Calculated properties

## MnCoAl2 in Cmcm
r²SCAN results
volume: 13.2 Å³/atom